When O₃₃Ru₁₀Sr₁₁ in P1̄ is calculated with r2SCAN, the gap slope with pressure is -2.2 meV/GPa, the calculated gap slope with log volume is 0.35 eV, the log moment slope with log volume is 0.34 and the hydrostatic bulk modulus is 161 GPa.

When C₃₄H₂₈CaN₂O₈P₂ in C2 is calculated with r2SCAN+rVV10, the gap slope with pressure is -90.2 meV/GPa, the calculated gap slope with log volume is 1.25 eV, the calculated least direct gap slope with log volume is 0.29 eV and the hydrostatic bulk modulus is 13.9 GPa.

When AuCl in I4₁/amd is calculated with r2SCAN+rVV10, the gap slope with pressure is -266 meV/GPa, the calculated gap slope with log volume is 6.03 eV, the calculated least direct gap slope with log volume is 6.03 eV and the hydrostatic bulk modulus is 22.7 GPa.

We ran r2SCAN on Cr₃InMg₂S₈ in R3̄m and found that its gap slope with pressure is 6.5 meV/GPa, its calculated gap slope with log volume is -0.54 eV, its log moment slope with log volume is 0.38 and its hydrostatic bulk modulus is 82.4 GPa.